wurtzite GaN, P–Cd complex (PN–CdGa), charge 0, spin 1/2, about Cs symmetry, nucleus: Ga with 4 N at 1.92 to 1.96 Å, 5.04 Å from the atom with the most spin, mean of 2 alike by DFT-HSE06 (remark: rough, as it's sensitive to the k-mesh; the isotropic part lacks core polarization) => ⁶⁹Ga isotropic hyperfine coupling -11.3 MHz, axial hyperfine coupling constant b of ⁶⁹Ga (with A∥ = a + 2b) 1.72 MHz
beta-Ga2O3 (#12), Be replacing Ga (BeGa), charge +1, spin 1, on the Ga site with 4 O at a mean 1.84 Å, about C1 symmetry, nucleus: Ga with 6 O at 1.91 to 2.13 Å, 4.25 Å from the atom with the most spin by r²SCAN on HSE06 geometries (remark: a lower, rearranged state exists; the isotropic part lacks core polarization; in a test radical the isotropic part was over 25% off the all-electron value) => ⁶⁹Ga isotropic hyperfine coupling -16.5 MHz, axial hyperfine coupling constant b of ⁶⁹Ga (with A∥ = a + 2b) -0.29 MHz
zinc-blende GaP (#216), vacancy–N complex (VGa–NP), charge -1, spin 1, about C3v symmetry, nucleus: Ga with 4 P at 2.36 to 2.37 Å, 4.64 Å from the atom with the most spin, mean of 3 alike by DD-PBE0 on HSE06 geometries (remark: the isotropic part lacks core polarization) => ⁶⁹Ga isotropic hyperfine coupling -4.71 MHz, axial hyperfine coupling constant b of ⁶⁹Ga (with A∥ = a + 2b) -0.13 MHz
zinc-blende GaAs (#216), Ir replacing Ga (IrGa), charge +1, spin 1/2, about C3v symmetry, nucleus: Ga with 4 As at 2.45 to 2.46 Å, 7.02 Å from the atom with the most spin, mean of 3 alike by DFT-HSE06 (remark: sensitive to the k-mesh; rough, as it's sensitive to the k-mesh; the isotropic part lacks core polarization) => ⁶⁹Ga isotropic hyperfine coupling 19.0 MHz, axial hyperfine coupling constant b of ⁶⁹Ga (with A∥ = a + 2b) 0.93 MHz